Computed values

LAK + Boltzmann transport with a constant relaxation time gives NbRhSi (Pnma) (r2SCAN-optimized geometry with lattice parameters b < a < c) (remark: the same calculation in r2SCAN missed its lab check on Hall coefficients for a constant mean free path; the mean Hall coefficient's sign depends on the scattering that is assumed) an ordinary R_H at 295 K (H ∥ a, low-field limit, negative if electron-like) of -4.06 ×10⁻¹⁰ m³/C, an ordinary low-field Hall coefficient R_H for B ∥ b at 295 K (negative for electrons) of -1.15 ×10⁻¹⁰ m³/C, a low-field ordinary Hall coeff. (295 K, B ∥ c, n-type negative) of -19.8 ×10⁻¹⁰ m³/C and a 295 K ordinary Hall coeff. (low field, avg. over directions, − for electrons, + for holes) of -8.35 ×10⁻¹⁰ m³/C.
LAK + Boltzmann transport with a constant mean free path gives Mg3Au (P-3c1) (r2SCAN structure) (remark: the same calculation in r2SCAN missed its lab check; a component's sign depends on the scattering that is assumed) an ordinary R_H at 295 K (H ∥ a, low-field limit, negative if electron-like) of 1.03 ×10⁻¹⁰ m³/C, a low-field ordinary Hall coeff. (295 K, B ∥ c, n-type negative) of -1.54 ×10⁻¹⁰ m³/C and a 295 K ordinary Hall coeff. (low field, avg. over directions, − for electrons, + for holes) of 0.177 ×10⁻¹⁰ m³/C.
HSE06 + Boltzmann transport with a constant relaxation time predicts that Rh2Ga9 (P21/c) (r2SCAN structure, axes b < a < c) (remark: the same calculation in r2SCAN missed its lab check on Hall coefficients for a constant mean free path) has a 295 K ordinary Hall coeff. (low field, avg. over directions, − for electrons, + for holes) of 2.31 ×10⁻¹⁰ m³/C.
LAK + Boltzmann transport with a constant mean free path gives La5Pb3As (P63/mcm) (r2SCAN structure) (remark: the same calculation in r2SCAN missed its lab check; its Fermi surface is small, so slight doping could change this greatly; the mean Hall coefficient's sign depends on the scattering that is assumed) an ordinary R_H at 295 K (H ∥ a, low-field limit, negative if electron-like) of 96.0 ×10⁻¹⁰ m³/C, a low-field ordinary Hall coeff. (295 K, B ∥ c, n-type negative) of -283 ×10⁻¹⁰ m³/C and a 295 K ordinary Hall coeff. (low field, avg. over directions, − for electrons, + for holes) of -30.3 ×10⁻¹⁰ m³/C.
r²SCAN + spin-orbit coupling + Boltzmann transport with a constant mean free path gives L21 Ni₂HfGa (at the r2SCAN equilibrium geometry) (remark: the same calculation in r2SCAN missed its lab check; the mean Hall coefficient's sign depends on the scattering that is assumed) a 295 K ordinary Hall coeff. (low field, − for electrons, + for holes) of -0.209 ×10⁻¹⁰ m³/C.
PBEsol + Boltzmann transport with a constant mean free path gives lutetium dodecaboride (LuB₁₂) (Fm3̄m) (at the r2SCAN equilibrium geometry) (remark: the same calculation in r2SCAN missed its lab check) a 295 K ordinary Hall coeff. (low field, − for electrons, + for holes) of -4.66 ×10⁻¹⁰ m³/C.
HSE06 + Boltzmann transport with a constant mean free path predicts that Ca5Ir (Pnma) (r2SCAN structure, axes c < a < b) (remark: the same calculation in r2SCAN missed its lab check) has an ordinary R_H at 295 K (H ∥ a, low-field limit, negative if electron-like) of -9.45 ×10⁻¹⁰ m³/C, an ordinary low-field Hall coefficient R_H for B ∥ b at 295 K (negative for electrons) of -4.71 ×10⁻¹⁰ m³/C, a low-field ordinary Hall coeff. (295 K, B ∥ c, n-type negative) of -5.68 ×10⁻¹⁰ m³/C and a 295 K ordinary Hall coeff. (low field, avg. over directions, − for electrons, + for holes) of -6.61 ×10⁻¹⁰ m³/C.
HSE06 + Boltzmann transport with a constant mean free path predicts that B2 YCd (Pm3̄m) (at the r2SCAN equilibrium geometry) (remark: the same calculation in r2SCAN missed its lab check) has a 295 K ordinary Hall coeff. (low field, − for electrons, + for holes) of 1.62 ×10⁻¹⁰ m³/C.
PBEsol + Boltzmann transport with a constant mean free path predicts that titanium aluminum carbide 312 MAX phase (at the r2SCAN equilibrium geometry) (remark: the same calculation in r2SCAN missed its lab check; so anisotropic that a polycrystal's value can lie far from the mean) has an ordinary R_H at 295 K (H ∥ a, low-field limit, negative if electron-like) of 6.48 ×10⁻¹⁰ m³/C, a low-field ordinary Hall coeff. (295 K, B ∥ c, n-type negative) of 4.15 ×10⁻¹⁰ m³/C and a 295 K ordinary Hall coeff. (low field, avg. over directions, − for electrons, + for holes) of 5.70 ×10⁻¹⁰ m³/C.
r²SCAN + Boltzmann transport with a constant mean free path gives LaCu₂Sn₂ (P4/nmm) (at the r2SCAN equilibrium geometry) (remark: this method missed its lab check) an ordinary R_H at 295 K (H ∥ a, low-field limit, negative if electron-like) of 3.44 ×10⁻¹⁰ m³/C, a low-field ordinary Hall coeff. (295 K, B ∥ c, n-type negative) of 4.11 ×10⁻¹⁰ m³/C and a 295 K ordinary Hall coeff. (low field, avg. over directions, − for electrons, + for holes) of 3.66 ×10⁻¹⁰ m³/C.
HSE06 + Boltzmann transport with a constant relaxation time predicts that titanium tin carbide MAX phase (P6₃/mmc) (at the r2SCAN equilibrium geometry) (remark: the same calculation in r2SCAN missed its lab check on Hall coefficients for a constant mean free path; so anisotropic that a polycrystal's value can lie far from the mean) has an ordinary R_H at 295 K (H ∥ a, low-field limit, negative if electron-like) of -3.60 ×10⁻¹⁰ m³/C, a low-field ordinary Hall coeff. (295 K, B ∥ c, n-type negative) of -1.11 ×10⁻¹⁰ m³/C and a 295 K ordinary Hall coeff. (low field, avg. over directions, − for electrons, + for holes) of -2.77 ×10⁻¹⁰ m³/C.
LAK + Boltzmann transport with a constant mean free path gives Y₂Ru₃Ge₅ (Ibam) (r2SCAN cell and atomic positions, with b > a > c) (remark: the same calculation in r2SCAN missed its lab check; the mean Hall coefficient's sign depends on the scattering that is assumed; so anisotropic that a polycrystal's value can lie far from the mean) an ordinary R_H at 295 K (H ∥ a, low-field limit, negative if electron-like) of -12.6 ×10⁻¹⁰ m³/C, an ordinary low-field Hall coefficient R_H for B ∥ b at 295 K (negative for electrons) of 5.21 ×10⁻¹⁰ m³/C, a low-field ordinary Hall coeff. (295 K, B ∥ c, n-type negative) of 0.938 ×10⁻¹⁰ m³/C and a 295 K ordinary Hall coeff. (low field, avg. over directions, − for electrons, + for holes) of -2.15 ×10⁻¹⁰ m³/C.
r²SCAN + Boltzmann transport with a constant relaxation time predicts that Rh₂MoO₆ (P4₂/mnm) (at the r2SCAN equilibrium geometry) (remark: this method missed its lab check on Hall coefficients for a constant mean free path; it has a gap, or nearly one, in some functional, so may be no metal; the mean Hall coefficient's sign depends on the scattering that is assumed) has an ordinary R_H at 295 K (H ∥ a, low-field limit, negative if electron-like) of -20.5 ×10⁻¹⁰ m³/C, a low-field ordinary Hall coeff. (295 K, B ∥ c, n-type negative) of -16.4 ×10⁻¹⁰ m³/C and a 295 K ordinary Hall coeff. (low field, avg. over directions, − for electrons, + for holes) of -19.1 ×10⁻¹⁰ m³/C.
HSE06 + Boltzmann transport with a constant relaxation time gives Y₁₁Ni₄In₉ (Cmmm) (r2SCAN cell and atomic positions, with b > a > c) (remark: the same calculation in r2SCAN missed its lab check on Hall coefficients for a constant mean free path; the mean Hall coefficient's sign depends on the scattering that is assumed; so anisotropic that a polycrystal's value can lie far from the mean) an ordinary R_H at 295 K (H ∥ a, low-field limit, negative if electron-like) of -4.29 ×10⁻¹⁰ m³/C, an ordinary low-field Hall coefficient R_H for B ∥ b at 295 K (negative for electrons) of -3.95 ×10⁻¹⁰ m³/C, a low-field ordinary Hall coeff. (295 K, B ∥ c, n-type negative) of 4.86 ×10⁻¹⁰ m³/C and a 295 K ordinary Hall coeff. (low field, avg. over directions, − for electrons, + for holes) of -1.13 ×10⁻¹⁰ m³/C.
HSE06 + Boltzmann transport with a constant mean free path predicts that ScAuSi (P6̄m2) (at the r2SCAN equilibrium geometry) (remark: the same calculation in r2SCAN missed its lab check; a component's sign depends on the scattering that is assumed) has an ordinary R_H at 295 K (H ∥ a, low-field limit, negative if electron-like) of -38.9 ×10⁻¹⁰ m³/C, a low-field ordinary Hall coeff. (295 K, B ∥ c, n-type negative) of 84.2 ×10⁻¹⁰ m³/C and a 295 K ordinary Hall coeff. (low field, avg. over directions, − for electrons, + for holes) of 2.16 ×10⁻¹⁰ m³/C.
r²SCAN + spin-orbit coupling + Boltzmann transport with a constant relaxation time gives orthorhombic Ni₃Sb (geometry optimized at the r²SCAN level, axis convention a < c < b) (remark: the same calculation in r2SCAN missed its lab check on Hall coefficients for a constant mean free path) an ordinary R_H at 295 K (H ∥ a, low-field limit, negative if electron-like) of 1.55 ×10⁻¹⁰ m³/C, an ordinary low-field Hall coefficient R_H for B ∥ b at 295 K (negative for electrons) of -0.385 ×10⁻¹⁰ m³/C, a low-field ordinary Hall coeff. (295 K, B ∥ c, n-type negative) of 0.171 ×10⁻¹⁰ m³/C and a 295 K ordinary Hall coeff. (low field, avg. over directions, − for electrons, + for holes) of 0.445 ×10⁻¹⁰ m³/C.
r²SCAN + spin-orbit coupling + Boltzmann transport with a constant relaxation time gives Mg3In (R-3m) (r2SCAN structure) (remark: the same calculation in r2SCAN missed its lab check on Hall coefficients for a constant mean free path) an ordinary R_H at 295 K (H ∥ a, low-field limit, negative if electron-like) of 0.856 ×10⁻¹⁰ m³/C, a low-field ordinary Hall coeff. (295 K, B ∥ c, n-type negative) of -1.32 ×10⁻¹⁰ m³/C and a 295 K ordinary Hall coeff. (low field, avg. over directions, − for electrons, + for holes) of 0.130 ×10⁻¹⁰ m³/C.
PBEsol + Boltzmann transport with a constant relaxation time gives B2 IrAl (Pm3̄m) (at the r2SCAN equilibrium geometry) (remark: the same calculation in r2SCAN missed its lab check on Hall coefficients for a constant mean free path; the mean Hall coefficient's sign depends on the scattering that is assumed) a 295 K ordinary Hall coeff. (low field, − for electrons, + for holes) of 0.346 ×10⁻¹⁰ m³/C.
r²SCAN + Boltzmann transport with a constant mean free path gives SrRu₂P₂ (I4/mmm) (at the r2SCAN equilibrium geometry) (remark: this method missed its lab check) an ordinary R_H at 295 K (H ∥ a, low-field limit, negative if electron-like) of 4.39 ×10⁻¹⁰ m³/C, a low-field ordinary Hall coeff. (295 K, B ∥ c, n-type negative) of -3.43 ×10⁻¹⁰ m³/C and a 295 K ordinary Hall coeff. (low field, avg. over directions, − for electrons, + for holes) of 1.79 ×10⁻¹⁰ m³/C.
r²SCAN + Boltzmann transport with a constant mean free path gives TiNiGe (Pnma) (r2SCAN structure, axes b < a < c) (remark: this method missed its lab check; the bands' parts of the mean Hall coefficient nearly cancel, so unequal scattering could change even its sign; so anisotropic that a polycrystal's value can lie far from the mean) an ordinary R_H at 295 K (H ∥ a, low-field limit, negative if electron-like) of -149 ×10⁻¹⁰ m³/C, an ordinary low-field Hall coefficient R_H for B ∥ b at 295 K (negative for electrons) of 51.8 ×10⁻¹⁰ m³/C, a low-field ordinary Hall coeff. (295 K, B ∥ c, n-type negative) of 68.8 ×10⁻¹⁰ m³/C and a 295 K ordinary Hall coeff. (low field, avg. over directions, − for electrons, + for holes) of -9.41 ×10⁻¹⁰ m³/C.
r²SCAN + spin-orbit coupling + Boltzmann transport with a constant mean free path gives ZrRhGe (Pnma) (r2SCAN-optimized geometry with lattice parameters b < a < c) (remark: the same calculation in r2SCAN missed its lab check) an ordinary R_H at 295 K (H ∥ a, low-field limit, negative if electron-like) of -1.07 ×10⁻¹⁰ m³/C, an ordinary low-field Hall coefficient R_H for B ∥ b at 295 K (negative for electrons) of 1.87 ×10⁻¹⁰ m³/C, a low-field ordinary Hall coeff. (295 K, B ∥ c, n-type negative) of 1.76 ×10⁻¹⁰ m³/C and a 295 K ordinary Hall coeff. (low field, avg. over directions, − for electrons, + for holes) of 0.853 ×10⁻¹⁰ m³/C.
LAK + Boltzmann transport with a constant relaxation time predicts that Lu₂AlSi₂ (Immm) (structure optimized with r2SCAN, axes chosen so that c > b > a) (remark: the same calculation in r2SCAN missed its lab check on Hall coefficients for a constant mean free path; so anisotropic that a polycrystal's value can lie far from the mean) has an ordinary R_H at 295 K (H ∥ a, low-field limit, negative if electron-like) of 3.36 ×10⁻¹⁰ m³/C, an ordinary low-field Hall coefficient R_H for B ∥ b at 295 K (negative for electrons) of 6.71 ×10⁻¹⁰ m³/C, a low-field ordinary Hall coeff. (295 K, B ∥ c, n-type negative) of 2.00 ×10⁻¹⁰ m³/C and a 295 K ordinary Hall coeff. (low field, avg. over directions, − for electrons, + for holes) of 4.02 ×10⁻¹⁰ m³/C.
r²SCAN + spin-orbit coupling + Boltzmann transport with a constant mean free path gives HfCoAs (Pnma) (r2SCAN-optimized geometry with lattice parameters b < a < c) (remark: the same calculation in r2SCAN missed its lab check; its Fermi surface is small, so slight doping could change this greatly) an ordinary R_H at 295 K (H ∥ a, low-field limit, negative if electron-like) of -272 ×10⁻¹⁰ m³/C, an ordinary low-field Hall coefficient R_H for B ∥ b at 295 K (negative for electrons) of -5.25 ×10⁻¹⁰ m³/C, a low-field ordinary Hall coeff. (295 K, B ∥ c, n-type negative) of 192 ×10⁻¹⁰ m³/C and a 295 K ordinary Hall coeff. (low field, avg. over directions, − for electrons, + for holes) of -28.2 ×10⁻¹⁰ m³/C.
r²SCAN + spin-orbit coupling + Boltzmann transport with a constant mean free path gives Nb₇As₄ (C2/m) (r2SCAN-optimized geometry with lattice parameters b < c < a) (remark: the same calculation in r2SCAN missed its lab check; a component's sign depends on the scattering that is assumed) a 295 K ordinary Hall coeff. (low field, avg. over directions, − for electrons, + for holes) of -0.593 ×10⁻¹⁰ m³/C.